Calculated properties

AlH(CH3)F on Al-terminated Al3Ta(110) by rev-vdW-DF2 => shortest bond from adsorbate Al to surface Al 2.65 Å, shortest bond from adsorbate Al to surface Ta 2.81 Å, shortest bond from adsorbate F to surface Al 1.87 Å, shortest bond from adsorbate H to surface Al 1.73 Å, Al-C bond length within the adsorbate 1.96 Å, C-H bond length within the adsorbate 1.10 Å
Al(CH3)3 on Al-terminated Al3Ti(110) by rev-vdW-DF2 (remark: some starts fell apart, so it may be short-lived) => shortest bond from adsorbate Al to surface Al 2.61 Å, shortest bond from adsorbate Al to surface Ti 2.88 Å, shortest bond from adsorbate C to surface Al 2.19 Å, longest Al-C bond length within the adsorbate 2.25 Å
Al(acac) adsorbed on Al-terminated RuAl(100), acac: acetylacetonate by rev-vdW-DF2 => shortest bond from adsorbate Al to surface Al 2.89 Å, shortest bond from adsorbate O to surface Al 1.86 Å, shortest bond from adsorbate C to surface Al 2.17 Å, longest C-C bond length within the adsorbate 1.52 Å, longest Al-O bond length within the adsorbate 1.97 Å, longest C-O bond length within the adsorbate 1.49 Å
AlH2(acac) adsorbed on Al/Sc-terminated Al3Sc(111), acac: acetylacetonate by rev-vdW-DF2 => shortest bond from adsorbate Al to surface Al 3.11 Å, shortest bond from adsorbate Al to surface Sc 3.32 Å, shortest bond from adsorbate O to surface Al 1.91 Å, shortest bond from adsorbate C to surface Al 2.42 Å, shortest bond from adsorbate C to surface Sc 2.62 Å, shortest bond from adsorbate H to surface Sc 2.05 Å
Al(CH3)Cl2* on Al-terminated θ-CuAl2(001) by rev-vdW-DF2 => shortest bond from adsorbate Al to surface Al 2.56 Å, shortest bond from adsorbate Cl to surface Al 2.41 Å, Al-C bond length within the adsorbate 1.96 Å, C-H bond length within the adsorbate 1.10 Å, longest Al-Cl bond length within the adsorbate 2.35 Å
Al(N(CH3)2)2Cl adsorbed on Al-terminated γ-TiAl(110) by rev-vdW-DF2 => shortest bond from adsorbate Al to surface Al 2.78 Å, shortest bond from adsorbate Al to surface Ti 2.87 Å, shortest bond from adsorbate N to surface Al 2.01 Å, Al-N bond length within the adsorbate 2.01 Å, C-N bond length within the adsorbate 1.48 Å, Al-Cl bond length within the adsorbate 2.20 Å